DFT results

We ran HSE06 on the F(O)–Ti(Zr) center in monoclinic ZrO2 (in its lowest form at each charge) (remark: the supercell may bias an open shell's anisotropy; not checked against measurements) and found that its slope of the defect formation energy versus biaxial strain in the (001) plane (tensile positive) for charge state 0 is 36 meV/% and its strain coefficient of the formation energy for uniaxial stress along [100], tension positive, charge state q = 0 is 8 meV/%.
We ran DD-r2SCAN on the Ti(Hf)–H(i) center in ferroelectric orthorhombic HfO2 (in its lowest form at each charge) (remark: the supercell may bias an open shell's anisotropy; not checked against measurements) and found that its change in formation energy per unit tensile biaxial strain in the (001) plane for charge state -2 with the Fermi level at the valence band maximum is -12 meV/% and its strain coefficient of the formation energy for uniaxial stress along [100], tension positive, charge state q = -2, E_F = VBM is 60 meV/%.
When the P(Si)–Ti(Hf) center in HfSiO4 in I41/amd (in its lowest form at each charge) is calculated with HSE06 (remark: the supercell may bias an open shell's anisotropy; not checked against measurements), the slope of the defect formation energy versus biaxial strain in the (001) plane (tensile positive) for charge state 0 is 85 meV/%, the strain derivative of the defect formation energy for uniaxial stress along [100] (tensile strain positive), charge state 0, minimum over defect orientations is 25 meV/% and the strain derivative of the defect formation energy for uniaxial stress along [100] (tensile strain positive), charge state 0, maximum over defect orientations is 55 meV/%.